DFT results

AgCd2AlTe4 (I-42m) by M11 => calculated VBM–CBM gap 6.00 eV
Ti2Pt2AlSb (I-42d) by GGA-PBEsol => calculated VBM–CBM gap 0.77 eV
Ta2S3 (110) surface (P21/m), 8.6 Å slab by HSE => calculated VBM–CBM gap 0.57 eV
TiCoPtGa, (100) film, about 10 Å thick, with Al for the outermost Ga by HISS => calculated VBM–CBM gap 0.00 eV
PbZnTe2 (P3m1), 2D slab, 2-layer-thick film by r2SCAN+D3(BJ) => calculated VBM–CBM gap 1.25 eV
LuAgTe2 (001) surface (P-421m), 9.2 Å slab by AM05 => calculated VBM–CBM gap 1.75 eV
ZrSnS4 (P21/m), 2D slab, 1-layer slab by r2SCAN+D3(BJ) => calculated VBM–CBM gap 1.68 eV
YNi4Cd (F-43m) by GGA-PBEsol => calculated VBM–CBM gap 0.00 eV